First-principles data

Ga4PAs3 (P-4m2), S_P, 1/4 substitution; DFT (r2SCAN); substitution energy E_sub: 0.60 eV
Sc6ZrS8 (Fm-3m), Cl_S (6-fold site), 1/32 substitution; SCAN+rVV10 (remark: doubtful: it includes the strain energy of another functional's geometry); substitution energy E_sub: 1.39 eV
La2AuCu2 (P4/mbm), Co_Cu, 1/12 substitution; hybrid DFT (HSE06) (remark: doubtful: it includes the strain energy of another functional's geometry); substitution energy E_sub: 0.71 eV
Hf4ZnGaN2 (P-6m2), Cd_Zn, 1/4 substitution; hybrid DFT (HSE06); substitution energy E_sub: 0.24 eV
Tl2ReBr6 (C2/m), Se_Br (site 1 of 2), 1/24 substitution; hybrid DFT (HSE06) (remark: not the ground state; doubtful: it includes the strain energy of another functional's geometry); substitution energy E_sub: 1.52 eV
ScAgGe (P-6m2), Al_Ge, 1/12 substitution; SevenNet-0 (machine-learned potential) (remark: doubtful: it relaxed to a cell whose proportions differ from the given one's by over 8%); substitution energy E_sub: 0.47 eV
GaAl7As8 (Amm2), Cd substituting for Al (site 4 of 4), 1 in 21; DFT-PBEsol (remark: doubtful); substitution energy E_sub: 1.47 eV
elemental manganese (I-43m), Cu_Mn (site 1 of 4), 1/29 substitution; DFT (r2SCAN) (remark: doubtful); substitution energy E_sub: 1.06 eV
hexagonal-diamond germanium (P6_3/mmc), N_Ge, 1/48 substitution; PET-OMat-S (machine-learned potential); substitution energy E_sub: 1.86 eV
Bi2SSeCl2 (P3m1), Sb substituting for Bi (next to 3 Cl and 3 Se), 1 in 8; rVV10; substitution energy E_sub: 0.37 eV
thortveitite-type scandium digermanate, Cu_Ge, 1/8 substitution; DFT-PBEsol; substitution energy E_sub: 6.06 eV
Ca2Nb3O8 (C2/m), Ta substituting for Nb (site 2 of 2), 1 in 6; r2SCAN+SOC (remark: doubtful: it includes the strain energy of another functional's geometry); substitution energy E_sub: -0.44 eV
Si6CGe5 (C222), Ga_Si (next to 1 C), 1/12 substitution; DFT-PBEsol; substitution energy E_sub: 0.12 eV
zirconium boride (P-3m1), Ni_Zr, 1/18 substitution; SevenNet-l3i5 (machine-learned potential); substitution energy E_sub: 3.35 eV
InBiO4 (P2/c), Ga_In, 1/4 substitution; DFT (LDA) (remark: doubtful: it includes the strain energy of another functional's geometry); substitution energy E_sub: -0.40 eV
BaAu2GaAl (Cmme), Cd_Au (4-fold site), 1/12 substitution; DFT (r2SCAN); substitution energy E_sub: 0.92 eV
La2BiO2 (I4/mmm), Sn substituting for Bi, 1 in 5; hybrid DFT (HSE06); substitution energy E_sub: 0.74 eV
SrSnO3 (R-3c), Sb substituting for Sn, 1 in 8; MACE-MPA-0 (machine-learned potential); substitution energy E_sub: 0.41 eV
UCu2As2 (P-3m1), Sn_As, 1/18 substitution; DFT-PBEsol; substitution energy E_sub: 1.81 eV
copper indium ditelluride (Pmn2_1), Mg_Cu, 1/8 substitution; rev-vdW-DF2 (remark: doubtful: it includes the strain energy of another functional's geometry); substitution energy E_sub: -0.95 eV
MgCd2ZnTe4 (Pmm2), Be_Mg, 1/4 substitution; DFT (r2SCAN); substitution energy E_sub: 1.42 eV
AgBiF4 (I4_1md), Pb_Bi, 1/4 substitution; MACE-MPA-0 (machine-learned potential); substitution energy E_sub: 0.95 eV
MnGa4 (R-3m), Ta substituting for Mn, 1 in 6; hybrid DFT (HSE06) (remark: doubtful: it includes the strain energy of another functional's geometry); substitution energy E_sub: -0.28 eV
Pt2Ge (P31m), Cu_Ge (site 1 of 2), 1/9 substitution; vdW-DF3-opt1 (remark: doubtful); substitution energy E_sub: 1.29 eV
NaBa3BiO6 (R-3c), F_O, 1/24 substitution; SevenNet-l3i5 (machine-learned potential); substitution energy E_sub: -1.98 eV
GeSe2 (Fdd2), Sc substituting for Ge (site 1 of 2), 1 in 12; DFT-PBEsol; substitution energy E_sub: -2.55 eV
LiCu2TaSe4 (P-42m), As_Se, 1/16 substitution; DFT (r2SCAN); substitution energy E_sub: 2.02 eV
elemental silicon (P222_1), B_Si (site 7 of 7), 1/36 substitution; PET-MAD-S 1.6 (machine-learned potential); substitution energy E_sub: 0.64 eV
GeBi2Te4 (R-3m), Na_Ge, 1/4 substitution; r2SCAN+rVV10; substitution energy E_sub: -1.40 eV
PtTe (R-3m), vanadium at the platinum position, 1/14 substitution; rVV10; substitution energy E_sub: 0.56 eV
Y5Ag (P4/mmm), Sc_Y (site 1 of 3), 1/20 substitution; DFT (r2SCAN); substitution energy E_sub: 0.12 eV
TaCoSi (F-43m), vanadium at the tantalum position, 1/8 substitution; DFT (LDA) (remark: doubtful: it includes the strain energy of another functional's geometry); substitution energy E_sub: 0.44 eV